CoCu (space group C2/m, #12), (100) surface, 16.4 Å slab by MEAM (force field) => surface energy γ 1.41 J m⁻²
SiO2 (space group Pna2_1, #33), (100) surface, 5.1 Å slab by DFT-LDA (remark: doubtful: it includes the strain energy of another functional's geometry) => surface energy γ 0.89 J m⁻²; vs observed: SiO2 (phase not stated): mean surface energy 0.3 J/m²
Ga2NAs (space group P3m1), (11-20) surface, 3.6 Å film by PET-OMAD-S (machine-learned potential) => surface energy γ 0.16 J m⁻²
CsCuO (space group Cmcm, #63), (100) surface, 11.8 Å slab by DFT (PBEsol) => surface energy γ 0.22 J m⁻²